Calculated properties

According to r2SCAN, SSn2Te(010) surface [Pmc2_1] (4.6 Å thick) (remark: doubtful: the cells may differ in a second way, such as a distortion that only some of them made, so their differences needn't come from the stated change) has a surface energy per unit area of 0.15 J m⁻².
At the r2SCAN level, Co3Ni2RuTa2 [Cmmm] shows a V/N of 12.5 Å3/atom.
According to SevenNet-0 (machine-learned potential), the (110) surface of CoPtCu [P4mm] (5.7 Å film) has a surface energy per unit area of 1.95 J m⁻².
At the r2SCAN level, Ho2CF2 [P-3m1] shows a maximum atom-resolved spin moment of 3.876 μB.
At the r2SCAN level, Zn-site Au in CoLa6Zn2 [P-62m] (site fraction 1/6) shows a density of states within about 0.4 eV of the Fermi energy of 1.141 states/eV per atom.
According to HSE06, Sc-site Ca in K2O6RuSc [Fm-3m] (site fraction 1/4) (remark: doubtful: it includes the strain energy of another functional's geometry) has a substitution energy of 3.35 eV.
According to PBEsol, CuNi3Sn3(010) surface [Cm] (4.0 Å thick) has a work function Φ of 4.62 eV.
At the HSE06 level, Ca2In3Rh(10-10) surface [P6_3/mmc] (10.2 Å thick) shows a work function Φ of 3.20 eV.
At the SG4 level, a neutral Ge vacancy defect (next to 3 Pd) in CuGe2La2Pd [P-6m2] (supercell size: 24 atoms, reference: pure elements) (remark: doubtful: it includes the strain energy of another functional's geometry) shows a formation energy of 2.93 eV.
At the optPBE-vdW level, MnO6Ti2Zn [R3] shows a maximum atom-resolved spin moment of 4.322 μB.
At the DD-r²SCANH level, Hg-site Zn in Cd3HgS4 [P-43m] (site fraction 1/4) shows a calculated largest gap near E_F of 1.857 eV and a calculated HOMO-LUMO gap of 1.857 eV.
According to r²SCAN+D3(BJ), Al-site Cd in AlBrS [C2/m] (site fraction 1/12) has a substitution energy of 2.89 eV.